First-principles data

Pt$_2$Ag$_7$ in I4/mmm
functional: GGA-PBEsol
remark: doubtful
density of electronic states g(E) within roughly 0.2 eV on either side of the Fermi level: 0.367 states/eV per atom